Simulation summary

1. Ga2At3 (I41/amd), -0.75% biaxial strain parallel to (110): GGA-PBEsol (remark: doubtful) density of states N(E) averaged over approximately EF ± 0.2 eV 0.142 states/eV per atom
2. ordered Mg0.5Zn0.5Sc (Cmmm): HSE calculated band gap Eg 0.00 eV
3. intermetallic W2Co (I4/mcm): r²SCAN (remark: without LO-TO splitting) top zone-centre optical mode 357 cm⁻¹
4. NaScMnCl6 (P312): r2SCAN+rVV10 (remark: doubtful) me* 2.61 m₀
5. CdHgSeTe (Pm), -1.6% [001] uniaxial strain: GGA-PBEsol total energy per atom referenced to zero strain 0.929 meV per atom, longitudinal stress in uniaxial tension (+) or compression (−) -0.617 GPa
6. Mg3InGe8 (magnesium indium germanide) (R-3m): GGA-PBEsol elastic stiffness c33 88.63 GPa, elastic stiffness c44 19.99 GPa, ν_VRH 0.288, longitudinal wave speed cL in a polycrystal 4.255 km s⁻¹, polycrystalline shear wave velocity 2.323 km s⁻¹, θD from the mean sound velocity 277.9 K
7. PbMn2I6 (lead manganese iodide) (C2/m): rVV10 me* 1.60 m₀
8. Ca2Ti2SnSiO10 (C2): PET-OMAD-S (machine-learned potential) cell volume per atom 12.3 A^3/atom
9. Sb3GaN4 (P3m1): MACE-MPA-0 (machine-learned potential) (remark: without LO-TO splitting) top zone-centre optical mode 607 cm⁻¹
10. Sr2P (strontium phosphide) (I41/amd): r²SCAN c-axis resistivity scaling figure of merit (ρ0λ) 56.27 10⁻¹⁶ Ω m²
11. intermetallic CaMgZn2Al (I-4m2): HSE03 calculated band gap Eg 0.00 eV
12. InAl5N6 (indium aluminum nitride) (P31m), in the unit cell of GaAl5N6: r²SCAN mean distance to the closest neighbouring atom 1.872 Å, ⟨d⟩ from the In site to its 4 NNs 2.109 Å